DFT results

| crystal | space group | functional | remark | net magnetic moment μ [μB/atom] |
|---|---|---|---|---|
| NaCl-type scandium phosphide | - | DFT-r2SCAN | - | 0.00 |
| trigonal MgBeSiC<sub>2</sub> | P3m1, No. 156 | HSE06+D3 | - | 0.00 |
| monoclinic Na<sub>5</sub>Mg<sub>10</sub>In<sub>4</sub>GaTe<sub>20</sub> | P2<sub>1</sub>, No. 4 | r2SCAN+rVV10 | - | 0.00 |
| tetragonal zinc indium tin antimonide (ZnIn<sub>2</sub>SnSb<sub>4</sub>) | I-42m, No. 121 | r2SCANh | - | 0.00 |
| Nb2CCl2 | P-3m1 | r2SCAN+rVV10 | - | 0.00 |
| monoclinic PbCu<sub>12</sub>Be<sub>5</sub>Ge<sub>6</sub>Se<sub>24</sub> | C2, No. 5 | DFT-r2SCAN | - | 0.00 |
| Y2(CN2)3 | R-3c | DFT-r2SCAN | - | 0.00 |
| K7Mo3O13 | P1 | r2SCAN+U | the magnetic order is undecided | 0.04 |
| trigonal Ho<sub>2</sub>ScHfRe<sub>4</sub>Os<sub>4</sub> | P3m1, No. 156 | DFT-r2SCAN | 4f moments left out | 0.00 |
| AgAu2V3O12 | C2/c | r2SCAN+U | - | 0.00 |
| ZnTiN2 | Cc | r2SCAN+rVV10 | - | 0.00 |
| tetragonal lithium lanthanum silver oxide (LiLa<sub>2</sub>AgO<sub>4</sub>) | P4/mmm, No. 123 | r2SCANh | - | 0.00 |
| rhombohedral Ge<sub>11</sub>Si<sub>6</sub> | R-3m, No. 166 | DFT-HSE06 | - | 0.00 |
| tetragonal silver bismuth technetium fluoride (Ag<sub>20</sub>Bi<sub>3</sub>TcF<sub>32</sub>) | I-4, No. 82 | DFT-r2SCAN | the magnetic order is undecided | 0.07 |
| triclinic GeMoAs<sub>23</sub>Te<sub>24</sub>Se<sub>23</sub> | P1, No. 1 | r2SCAN+rVV10 | - | 0.00 |
| orthorhombic scandium indium telluride (ScInTe<sub>3</sub>) | Pnma, No. 62 | DFT-r2SCAN | - | 0.00 |